* tetragonal PtLi2H4 (I4/mmm, no. 139): HSE E_form -0.5 eV per atom
* Al3Ga2As5 (Imm2): PET-OMAD-S (machine-learned potential) E_form -0.4 eV per atom